At the PBEsol level, a neutral Ru vacancy in TiRuZn in I4mm (27-atom cell, from the pure elements) shows a defect formation energy of 2.16 eV.
At the r2SCAN level, Pd$_\text{Mg}^{0}$ in MgPd$_{2}$As in Pnma, #62 (32-atom supercell, referenced to the pure elements) shows a defect formation energy of 1.27 eV.
According to PBEsol+D3(BJ), P$_\text{i}^{0}$ in Al$_{6}$BP$_{7}$ in R3m, #160 (42-atom supercell, referenced to the pure elements) (remark: doubtful: it includes the strain energy of another functional's geometry) has a defect formation energy of -0.31 eV.
At the r2SCAN level, Vac$_\text{Zn}^{0}$ (site 1 of 7) in Zn$_{7}$S$_{5}$SeTe in R3m, #160 (42-atom supercell, referenced to the pure elements) shows a defect formation energy of 3.59 eV.